Formula; Space group; Method; Result
Ti3NiRh2GaAl2; Amm2; r2SCAN; "shear modulus 82.4 GPa; Young's modulus 213 GPa; Poisson ratio 0.29; density 6.74 g/cm³; hydrostatic bulk modulus 170 GPa; universal anisotropy index 0.07"
AgNbS2; P63/mmc; r2SCAN; "nearest neighbours (Ag–S) 2.39 Å; nearest neighbours (Nb–S) 2.48 Å"
ScHf3Ir2; Pmc21; r2SCAN; "interband ε2 (3 eV) 13; interband ε2 (5 eV) 12"
CaPtCuGa2; I-4m2; r2SCAN; formation energy -0.6 eV/atom